Calculated properties

Compound	Space group	Method	Result
Ti3TaIn2	No. 164	OFR2	density of states within about 0.2 eV of the Fermi energy 0.743 states/eV per atom
HfTa2Mn3	No. 123	DFT-PBEsol	density of states within about 0.2 eV of the Fermi energy 0.729 states/eV per atom; near-E_F spin polarization -10.78 %; arithmetic mean of the Voigt and Reuss shear moduli 97.39 GPa; E_VRH 255.5 GPa; elastic tensor component C11 431.2 GPa; elastic tensor component C12 130.4 GPa